Calculated properties

a-SiO2 (4.1 Si-CH3/nm²), C atom (in C11H20O2; bonded to H and 2 C) of reacted 2,2,6,6-tetramethyl-3,5-heptanedione (enol) (turned into C12H23O2 (with CH3 from the slab, on Si)), coverage 0.34 × 10¹⁴ cm⁻² by r²SCAN ΔSCF on r²SCAN+rVV10 geometries (remark: not checked against measurements; one small patch, and a learned potential made the glass; other products may be lower) → core-level C 1s binding-energy shift (relative to C bonded to H and 2 C in gaseous Hthd) -1.26 eV, initial-state part of the C 1s shift (relative to C bonded to H and 2 C in gaseous Hthd) -0.48 eV, final-state (screening) part of the C 1s shift (relative to C bonded to H and 2 C in gaseous Hthd) -0.78 eV
Ru(0001) with one hcp-bound O atom per four top-layer Ru atoms (2×2 periodicity), C atom (bonded to 2 H and C, and to Ru of the surface; one of 2 alike) of intact adsorbed C2H4, coverage 0.99 × 10¹⁴ cm⁻² by PBEsol ΔSCF on r²SCAN+rVV10 geometries (remark: not checked against measurements) → chemical shift of the carbon 1s binding energy relative to C with 2 H and one C as neighbours in C2H4 vapour after adding the work function of the surface without adsorbate -2.04 eV
amorphous HfO2 with 6.7 OH per nm², C atom (bonded to H and 2 C; one of 5 alike) of intact adsorbed aniline, coverage 0.84 per nm² by PBEsol ΔSCF on r²SCAN+rVV10 geometries (remark: not checked against measurements; one small patch, and a learned potential made the glass) → core-level C 1s binding-energy shift (relative to C bonded to H and 2 C in gaseous aniline, 1.39 and 1.40 Å from its heavy neighbours) -0.50 eV
dimerized Si(100) (2×1) fully covered by NH2/H pairs, one per dimer, with the NH2 groups in line along one side of the row, C atom (in C5H8O2; bonded to H and 2 C) of reacted acetylacetone (enol) (inserted into a surface Si-Si bond), coverage 0.85 × 10¹⁴ cm⁻² by PBEsol ΔSCF on r²SCAN+rVV10 geometries (remark: not checked against measurements; other products may be lower) → C 1s core-level shift (CLS) referenced to the C with H and 2 C as bonded neighbors in an isolated Hacac molecule -1.96 eV
clean amorphous InGaZnO4 surface, C atom (in C2H6N; bonded to 3 H and N; one of 2 alike) of reacted ZrCp(NMe2)3 (split into C9H17N2Zr (on O and Zn) and C2H6N (on Ga)), coverage 0.86 × 10¹⁴ cm⁻² by r²SCAN ΔSCF on r²SCAN+rVV10 geometries (remark: not checked against measurements; one small patch, and a learned potential made the glass; other products may be lower) → C 1s binding energy shift with respect to C bound to 3 H and one N in gas-phase CpZr(NMe2)3 0.21 eV, initial-state part of the C 1s shift (relative to C bonded to 3 H and N in gaseous ZrCp(NMe2)3) 1.27 eV, final-state (screening) part of the C 1s shift (relative to C bonded to 3 H and N in gaseous ZrCp(NMe2)3) -1.06 eV
Mo(110) surface with a 1/2 ML (2×1) oxygen overlayer in threefold sites, C atom (bonded to 3 H and C; 2.9 Å above the adsorbate-free surface's top heavy atom) of intact adsorbed AlEt3, coverage 0.89 × 10¹⁴ cm⁻² by PBEsol ΔSCF on r²SCAN+rVV10 geometries (remark: not checked against measurements; at best metastable, as a reacted form is lower) → core-level C 1s binding-energy shift (relative to C bonded to 3 H and C in gaseous AlEt3, after adding the adsorbate-free surface's work function) -0.98 eV
AlN(0001), with NH2 on three in four of the top Al atoms and NH3 on the rest, C atom (bonded to 3 H and Al; one of 2 alike) of intact adsorbed AlMe2Cl, coverage 1.00 per nm² by HSE06 ΔSCF on r²SCAN+rVV10 geometries (remark: not checked against measurements; the slab has an unscreened polarization field) → C 1s XPS chemical shift vs. gas-phase Al(CH3)2Cl (its C bonded to 3 H and Al) -2.85 eV
clean NiAl(110) surface, C atom (in C3NiO3; bonded to O and Ni) of reacted Ni(CO)4 (split into C3NiO3 (on Al and Ni) and CO (on Ni)), coverage 1.08 × 10¹⁴ cm⁻² by PBEsol ΔSCF on r²SCAN+rVV10 geometries (remark: not checked against measurements; other products may be lower) → C 1s CLS with the bare substrate's work function added, vs. gaseous Ni(CO)4 (C site bonded to O and Ni) -3.02 eV